First-principles data

Formula & Symmetry & System & Theory & Remark & Result \\
\hline
Y4AsSe3 & Pm-3m, #221 & neutral Y_i, 32-atom host supercell, chemical potentials taken from the elemental phases & PET-OMat-S (machine-learned potential) & - & defect formation energy 5.61 eV \\
Cu2InFeSe4 & I-42m & (100) surface, 5.6 Å film & PBEsol & - & net moment 0.38 μB/atom \\
HfVO4 & P21/c & - & vdW-DF & - & net moment 0.17 μB/atom \\
Hf2Co4Ga3 & C2/m, #12 & (110)-oriented surface, slab thickness = 11.1 Å & HSE06 & doubtful & work function 3.41 eV \\